- bare copper(111), reaction Ru(EtCp)2 → Ru(EtCp)* + EtCp* (Ru(EtCp)2 = bis(ethylcyclopentadienyl)ruthenium) at a full inhibitor layer of methanesulfonic acid (bound by MeSO3H → CH3SO3* + ½ H2; 5.4 per nm²), less one molecule per cell,, 1.48 nm² surface unit cell, gas-phase pressure of 10 Pa: transition-state theory on r2SCAN+rVV10 (remark: not checked against measurements; a surface atom is drawn up, over an unknown barrier; from a constrained structure, not a true saddle; the inhibitors move aside, over an unknown barrier; the reference layer relaxed to a lower form; with estimated vibrations) log10 of the pre-exponential factor for the reaction from the adsorbed state in s⁻¹ at 250 °C 13.9, log10 of the forward rate constant from the adsorbed state (s⁻¹) at 250 °C -14.9
- Hf0.5Zr0.5O2 (polar orthorhombic Pca2₁) doped with Gd on 6.25% of the cation sublattice and charge-balanced by vacancies on 1.56% of O sites, (111) growth plane, -1% biaxial strain, disorder represented by a single quasi-random Hf15Zr15Gd2O63 supercell: r2SCAN+rVV10 volumetric mass density 8.293 g/cm³, effective frequency of the polar phonons 308 1/cm
- SiO2 [P3_121, trigonal], trigonal α-quartz lattice, stretched along [10-1-1], other strains unconstrained: DFT (r2SCAN) (remark: the indices depend on the axes' setting, which may be turned 180° about c from the usual one; past the peak, where the crystal may have given way) true stress σ at a tensile strain of 5% 4.64 GPa
- zinc-blende InP [F-43m, cubic], indium vacancy, charge -1, spin 1, about C2v symmetry, nucleus: P with 3 In at 2.52 to 2.53 Å, 3.99 Å from the atom with the most spin, mean of 2 alike: PBEsol on HSE06 geometries (remark: a lower, rearranged state exists; the ground state is unsure) N↑ − N↓ in the atom's Voronoi cell 0.079 electrons
- amorphous Si3N4 with 4.3 NH2 and 4.3 NH per nm², diethyl disulfide adsorbed, 1.16 nm² cell, gas at 10 Pa: transition-state theory on ωB97M-V//r2SCAN+rVV10 (remark: not checked against measurements; one patch of a glass that a learned potential made; the slab has a lower form) log10(equilibrium coverage) of the molecularly adsorbed species at 250 °C, as a fraction of sites and with reactions neglected -6.1
- amorphous InGaZnO4 (cooled at 3 K/ps), H atom (neighbours Zn at 1.60 Å (which has 3 O), In at 1.96 Å (4 O); nearest O at 2.30 and 2.53 Å) at an O vacancy holding one H (charge -1; as H on metal; the missing O was bonded to 2 In and 1 Zn; nearest metals In at 1.8 Å, In at 1.8 Å, Zn at 2.0 Å, Ga at 3.0 Å and Ga at 3.4 Å): DFT (r2SCAN) (remark: such values missed their lab check, which had only other elements; a learned potential made the glass; metals trap two of the electrons, and in HSE06 such forms are almost never as stable as charge +1) quadrupolar coupling C_Q(²H) 0.065 MHz, electric field gradient asymmetry parameter 0.33
- step from cyclo[CCHCH(O)CHCHCH]* and O* (initial state) to cyclo[CCCH(O)CHCHCH]* and OH* (final state) on the Ru(10-15) facet: r2SCAN+rVV10//rev-vdW-DF2 (remark: the same calculation in rev-vdW-DF2 missed its lab check) Ea relative to separately adsorbed reactants 1.32 eV
- isolated neutral Lu–Ir atom pair, lowest-lying state found, unrestricted orbitals: scalar-relativistic r2SCAN 2M_S at R = 2 Å 0.00
- interstitial O in the Ir(111) subsurface, O coverage of 1.7 atoms/nm², most favorable site at most 2.15 Å beneath the surface: rev-vdW-DF2 (remark: this method missed its lab check on pure metals) absorption energy E_abs (O from gaseous H2O minus H2, negative values exothermic) 3.40 eV, energy difference ΔE with respect to O at the surface adsorption site 2.96 eV
- amorphous Ga-Zn mixed oxide with a molar Ga-to-Zn ratio of 1:2, O atom (neighbours Ga at 1.82 Å (which has 3 O), Zn at 1.92 Å (4 O), Zn at 2.04 Å (5 O); 2.93 Å from the defect) at an O vacancy (charge +1; the missing O was bonded to 2 Ga and 2 Zn; nearest metals Zn at 1.7 Å, Ga at 1.8 Å, Ga at 2.2 Å, Zn at 2.9 Å and Ga at 3.6 Å): DFT (r2SCAN) (remark: a learned potential made the glass; this form is never the stable one in HSE06) spin-up minus spin-down s-electron count in the atomic PAW sphere 0.004 electrons, p component of the local spin magnetization in the PAW sphere 0.068 electrons
- GaN (wurtzite), Er content 4.17% of cation sites, fully relaxed, single Ga46Er2N48 SQS, single domain: r2SCAN+rVV10 (remark: not checked against measurements) piezoelectric tensor component e33 0.89 C/m², piezoelectric tensor component e31 -0.46 C/m², piezoelectric tensor component e15 -0.32 C/m², thin-film piezoelectric stress constant e31,f (clamped) -0.71 C/m²
- InGaZnO4 (R3m) with Sb on 11.1% of the Zn sites (1.4×10²¹ cm⁻³), crystal with Ga and Zn in separate layers, periodic array of neutral dopants, at the undoped r2SCAN lattice, no spin-orbit coupling: LAK on r2SCAN geometries (remark: the same calculation in HSE06 missed its lab check) calculated ΔEg on doping (host-like band edges) 0.711 eV
- amorphous In-Zn mixed oxide with a molar In-to-Zn ratio of 1:5, O atom (neighbours Zn at 1.90 Å (which has 3 O), Zn at 2.04 Å (4 O), Zn at 2.07 Å (4 O), In at 2.25 Å (5 O); 2.16 Å from the defect) at an O vacancy (charge +1; the missing O was bonded to 4 Zn; nearest metals Zn at 1.9 Å, Zn at 1.9 Å, Zn at 2.0 Å, Zn at 2.1 Å and Zn at 3.5 Å): DFT (r2SCAN) (remark: a learned potential made the glass; it may ionize in a larger cell; this form is never the stable one in HSE06) spin-up minus spin-down s-electron count in the atomic PAW sphere 0.005 electrons, p component of the local spin magnetization in the PAW sphere 0.035 electrons
- CoSi [P2_13, cubic], diffusion of interstitial oxygen, p(O2) = 1 bar, dilute-solution approximation, compound formation neglected: r2SCAN+rVV10 + harmonic transition-state theory on rescaled r2SCAN geometries and vibrations (remark: not checked against measurements) log10 permeability in atoms/(m·s) at 100 °C -13.0, log10 permeability in atoms/(m·s) at 400 °C 0.6, log10 permeability in atoms/(m·s) at 800 °C 7.0
- rutile (TiO2), arsenic at the titanium position: DD-RSH-CAM (remark: this method missed its lab check) highest thermodynamically stable charge state 1 e, minimum stable charge state -1 e
- an O vacancy near the interface of amorphous SiO2 on amorphous InGaZnO4, 6.3 Å into the amorphous InGaZnO4 from interface 2, total charge 0, reaction: the O vacancy + H2 → 2 H on its cations: HISS (remark: one path at one site in one model; an end point may not be fully relaxed; more than one step, with one saddle converged; the products have a lower arrangement; not checked against measurements) reverse barrier 1.09 eV
- Ti(NMe2)4 adsorbed on 4H-SiC(0001), with one H on each top Si atom, 1.02 intact molecules per nm²: HSE06-D3//r2SCAN+rVV10 (remark: not checked against measurements) adsorption energy (negative if bound) -0.73 eV
- gas-phase reaction ZrCp2Cl2 → ZrCpCl2 + Cp: ωB97M(2)//PBE0-D3(BJ) (remark: not checked against measurements) BDE at 298 K 384.2 kJ mol⁻¹
- the gas-phase ion-pair formation e⁻ + AlCl2(NH3) → AlCl(NH3)⁺ + Cl⁻ + e⁻: ωB97M-V//ωB97X-D3(BJ) (remark: not checked against measurements) thermodynamic threshold energy at 0 K 7.30 eV
- Mo(C6H6)2 on an otherwise clean Mo(110) surface, 0.89 intact molecules per nm²: rev-vdW-DF2 (remark: the same calculation in r2SCAN+rVV10 missed its lab check; partly dissociated, with a bond stretched by over 18%; at best metastable, as a reacted form is lower in r2SCAN+rVV10) adsorption energy (negative if bound) -3.06 eV
- rutile cell of 8 TiO2 formula units with 2 Ti replaced with La and 2 Li inserted interstitially, lowest arrangement found, stress-free, space group Ima2, the ideal rutile cell's axes a ≤ b, single domain at 0 K and fixed strain: DFT-PBEsol (remark: the same calculation in r2SCAN+rVV10 missed its lab check; undoped rutile TiO2 comes out much too soft) average static permittivity ⟨εs⟩ 29.8, static k-value in the a direction 33.9, total (electronic + ionic) dielectric constant along b 33.9, c-axis static κ 21.6
- the gas-phase dissociation Ru(allyl)I(CO)3⁻ (rearranged) → Ru(allyl)(CO)3 + I⁻: ωB97M-V//ωB97X-D3(BJ) (remark: not checked against measurements) 0 K dissociation energy 0.63 eV
- gaseous HfCl(OMe)2⁻, singlet, anion of: chlorodimethoxohafnium: ωB97X-D3(BJ) zero point energy (ZPE) 2.245 eV
- isolated neutral I–Pt atom pair, lowest-energy state found, with respect to the isolated atoms: scalar-relativistic r2SCAN (remark: not checked against measurements; lacks spin-orbit coupling, which matters here) energy relative to the separated atoms at R = 1.2 Å 136.1 eV, energy relative to the separated atoms at R = 1.3 Å 86.62 eV, energy relative to the separated atoms at R = 1.4 Å 54.33 eV, energy relative to the separated atoms at R = 1.5 Å 33.48 eV, energy relative to the separated atoms at R = 1.6 Å 19.93 eV, energy relative to the separated atoms at R = 1.8 Å 5.389 eV